Simulation summary

1. tetragonal Y₂Cu₄As₅ [I4/mmm, No. 139], ε_[110] = +0.8%, uniaxial: HISS theoretical band gap 0.00 eV